DFT results

crystal	space group	system	theory	remark	quadrupole coupling constant CQ(²⁷Al) [MHz]	local spin population from Voronoi analysis [electrons]
wurtzite AlN	P63mc	B on Al's site next to B on Al's site, charge -1, spin 1/2, about C1 symmetry, nucleus: Al with 4 N at 1.88 to 1.93 Å, 2.47 Å from the atom with the most spin	PBEsol on HSE06 geometries	this charge is never the stable one	-2.02	0.066